Simulation summary

Compound & Symmetry & System & Method & Strain energy [meV per atom] & Mean in-plane stress σ∥ (positive = tensile) [GPa] \\
\hline
rhombohedral KSbN2O8 & R-3 & -1.5% biaxial strain in the (0001) plane & GGA-PBE & 2.399 & -2.007 \\